First-principles data

r²SCAN gives GeSe6Ta3 [#193] an enthalpy of formation of -0.79 eV/atom. r²SCAN+U gives F11Mn2Tl7 [#12] an enthalpy of formation of -2.22 eV/atom. r²SCAN predicts that magnesium disulfate [#4] has an enthalpy of formation of -1.79 eV/atom. r²SCAN predicts that B2Fe3Th [#191] has an enthalpy of formation of -0.15 eV/atom. r²SCAN predicts that CeIrPt2 [#123] has an enthalpy of formation of -0.83 eV/atom. r²SCANh predicts that defect chalcopyrite ZnGa2Se4 [I-4] has an enthalpy of formation of -0.81 eV/atom. r²SCAN predicts that BaCuAs [P63/mmc] has an enthalpy of formation of -0.91 eV/atom. HSE gives AlF6MgRb [#99] an enthalpy of formation of -3.51 eV/atom. r²SCAN+rVV10 gives BCoW [#189] an enthalpy of formation of -0.29 eV/atom. r²SCAN gives BeCN2 [#14] an enthalpy of formation of -0.59 eV/atom. r²SCAN+rVV10 gives AgNa2TaTe4 [#111] an enthalpy of formation of -0.51 eV/atom. r²SCAN predicts that B12C2Li [#6] has an enthalpy of formation of -0.11 eV/atom. r²SCAN predicts that Be2F13Li3V2 [#149] has an enthalpy of formation of -3.26 eV/atom. r²SCAN+D4 gives (N2H4)(Se2Br2)2 [P-1] an enthalpy of formation of -0.12 eV/atom. r²SCANh gives silver potassium carbonate [#73] an enthalpy of formation of -1.43 eV/atom. r²SCAN gives Co5Fe2Ir [#139] an enthalpy of formation of -0.08 eV/atom. r²SCAN gives MgNi2P [#62] an enthalpy of formation of -0.58 eV/atom. r²SCAN predicts that CsFeTaTe4 [I-4] has an enthalpy of formation of -0.55 eV/atom. GGA-PBE predicts that B4Dy2OsRe [#26] has an enthalpy of formation of -0.54 eV/atom. r²SCAN gives L11 CuNi an enthalpy of formation of 0.04 eV/atom. r²SCAN+rVV10 predicts that Br2IN3Ti3 [#59] (no spin) has an enthalpy of formation of -1.55 eV/atom. r²SCAN+rVV10 predicts that Rb2Na4O3 [R-3m] has an enthalpy of formation of -1.26 eV/atom. r²SCAN predicts that As2Au3Cs3 [#166] has an enthalpy of formation of -0.61 eV/atom. PBE+U predicts that manganotapiolite (manganese(II) tantalate) has an enthalpy of formation of -2.99 eV/atom. r²SCAN predicts that B14Ta3Zr2 [#38] has an enthalpy of formation of -0.62 eV/atom. GGA-PBE predicts that AlLa2Pt3 [#166] has an enthalpy of formation of -1.05 eV/atom. r²SCAN+D4 gives SiH3F3·H2O [#4] an enthalpy of formation of -1.48 eV/atom. r²SCAN predicts that GeMg4Si [#123] has an enthalpy of formation of -0.28 eV/atom. r²SCAN predicts that Al6Hg3S11 [#1] has an enthalpy of formation of -0.96 eV/atom. r²SCAN gives CaLaCoO4 [C2/m] an enthalpy of formation of -2.71 eV/atom. GGA-PBE gives defect chalcopyrite HgAl2Se4 [I-4] an enthalpy of formation of -0.70 eV/atom. r²SCAN gives Lu3Zn11 [Immm] an enthalpy of formation of -0.34 eV/atom.